Calculated properties

Ga3Al3N5P [P3m1] (uniaxially strained by +0.5% along [1-100]) was studied in DFT-PBE, where its V/N equals 12.5 Å³/atom.
CrFeAl2Ge2 [P-4m2] ((100) plane strained biaxially by +1%) was studied in DFT-PBE, where its magnetic moment equals 0.49 μB per atom.
Within DFT-PBEsol, RuCoNi [P3m1] (+3% (0001) biaxial strain, out-of-plane dimension fixed) is found to have a ⟨dNN⟩ of 2.512 angstrom, a shortest Co nearest-neighbour distance of 2.501 angstrom and a longest Co bond length in the first coordination shell of 2.634 angstrom.
Ag2InGaTe4 [I-4] was studied in DFT-PBE, where its V/N equals 33.3 Å³/atom.